Task: estimate the r²SCAN result for Y6CrGe (Amm2, #38).
Answer: maximum local magnetic moment 3.93 μB, Js 0.00 T, magnitude of the spin polarisation of the Fermi-level density of states 0.00 % and ferromagnetic stabilization energy relative to the lowest competing magnetic order -87 meV per magnetic atom

Q: What does r²SCAN give for CaCl2F8 (C2/m, #12)?
A: The cell volume per atom is 15.8 Å³ per atom.

Q: What does r²SCAN give for SrYGaTe4 (P-1, #2)?
A: The E_form is -1.27 eV per atom.

Task: estimate the r²SCAN result for W3Sn2 (P-3m1).
Answer: cell volume per atom 23.1 Å³ per atom

Task: estimate the r²SCAN result for CrIr2Ag (Pmma, #51).
Answer: E_form -0.14 eV per atom

Q: What does r²SCAN give for CsNi4As7(0001) (R-3, #148) (without spin polarization)?
A: The surface formation energy is 0.01 J/m2.

Q: What does r²SCAN give for HfRu5Cu2 (Pbcm, #57)?
A: The net magnetic moment μ is 0.00 μ_B/atom.

Q: What does r²SCAN give for PtGaAl(0001) (R-3m, #166)?
A: The surface formation energy is 1.14 J/m2.

Task: estimate the PET-MAD, harmonic, on a structure that the potential relaxed and DFT didn't result for Ag2Mg2SiO5 (Ama2, #40).
Answer: minimum optical mode frequency at Γ from a machine-learning force field (MLFF, imaginary modes negative) 8 1/cm, MLIP highest zone-center phonon frequency without the non-analytical correction 961 1/cm, MLIP-predicted frequency of the softest cell-doubling mode (negative for an unstable mode) 3 1/cm, largest imaginary phonon frequency from a machine-learning potential (given as negative, 0 if none) 0 1/cm, maximum phonon frequency (machine-learning potential) 1013 1/cm and first moment of the normalised phonon DOS from a machine-learned potential 379 1/cm

Task: estimate the r²SCAN result for HfGe2N4 (C2/m).
Answer: cell volume per atom 11.9 Å³ per atom

Task: estimate the r2SCAN+rVV10 result for B13O6S9 (P321, #150).
Answer: E_form -1.20 eV per atom

Q: What does r²SCAN give for Mn2HgCd (Fm-3m)?
A: The ρ is 9.76 g cm⁻³, the energy above the convex hull of competing phases is 55 meV per atom, the E_coh per atom is 1.94 eV per atom and the DOS at the Fermi level is 0.43 per eV per atom.

Q: What does r²SCAN give for PdCuC (P-1, #2)?
A: The net magnetic moment μ is 0.00 μ_B/atom.

Task: estimate the r²SCAN result for Na7VO6 (P4_2/nnm, #134).
Answer: E_form -1.83 eV per atom

Task: estimate the r²SCAN result for Ni5Si3 (P6_3/mcm, #193).
Answer: E_form -0.48 eV per atom

Q: What does r²SCAN give for TcAg2Zn (P4/nmm, #129)?
A: The ρ is 9.25 g cm⁻³, the energy above the convex hull of competing phases is 152 meV per atom, the E_coh per atom is 3.27 eV per atom and the DOS at the Fermi level is 0.40 per eV per atom.

Task: estimate the HSEsol result for KNa2Sb (Fm-3m, #225).
Answer: E_form -0.52 eV per atom

Q: What does r2SCAN+U give for CuO (P4_2/mmc, #131)?
A: The energy of the lowest non-altermagnetic order relative to the lowest altermagnetic order is -5.2 meV per magnetic atom.

Task: estimate the r²SCAN result for CaC2(10-14) (R-3m, #166).
Answer: electron work function 2.38 eV

Q: What does r²SCAN give for the (21-30) surface of BaSO4 (P6222)?
A: The surface formation energy is 0.35 J/m2.

Q: What does r²SCAN give for Zr2AlN MAX phase(10-11) (same facet, different termination)?
A: The surface formation energy is 1.75 J/m2.

Task: estimate the r²SCAN result for cubic Laves phase LuCo2 (Fd-3m, #227).
Answer: E_form -0.19 eV per atom

Q: What does r2SCAN+rVV10 give for Sc2Si2N4Se (P2_1/c, #14)?
A: The calculated bandgap energy is 2.12 eV.

Task: estimate the a photovoltaic cell's simulation (drift-diffusion, with HSE06's gap and AMSET on r2SCAN's bands) result for CdBeSe2 (I-42d, #122) (light: 450, lifetime: 1, gap: HSE06, bands: semilocal).
Answer: monochromatic cell efficiency η at 450 nm 41.6 %, open-circuit voltage under 450 nm laser illumination 2.21 V, zero-bias spectral responsivity (SR) at a laser wavelength of 450 nm 251 mA/W and FF under 450 nm laser irradiation 75 %

Q: What does r2SCAN+rVV10 give for YBiS3 (C2/m, #12) (without spin polarization)?
A: The cell volume per atom is 26.0 Å³ per atom.

Task: estimate the r²SCAN result for Y2Mn4C5(100) (C2/m, #12).
Answer: surface formation energy 1.59 J/m2

Task: estimate the HSE06 result for Zr5O2N4I4 (Pmm2).
Answer: calculated smallest valence-to-conduction band separation at the same k-point 2.54 eV and bandgap calculated with spin–orbit coupling (SOC) 2.27 eV

Task: estimate the r²SCAN result for V3CrFe2 (P4/mmm, #123).
Answer: modulus of rigidity (G) 93 GPa and Young's modulus E 220 GPa

Q: What does r2SCAN+rVV10 give for CsPbVSe4 (P2_12_12_1, #19)?
A: The cell volume per atom is 31.4 Å³ per atom.

Task: estimate the PBEsol result for InSi (Cccm, #66).
Answer: ρ 5.13 g cm⁻³ and DOS at the Fermi level 0.24 per eV per atom

Task: estimate the r²SCAN result for KNaBaSrIr6Ge6(001) (P4mm, #99).
Answer: surface formation energy 0.15 J/m2

Q: What does r2SCAN+U+rVV10 give for Co2ClF3 (P2/m, #10) (remark: the magnetic order is undecided)?
A: The maximum local magnetic moment is 2.65 μB, the Js is 0.00 T and the ferromagnetic stabilization energy relative to the lowest competing magnetic order is -6 meV per magnetic atom.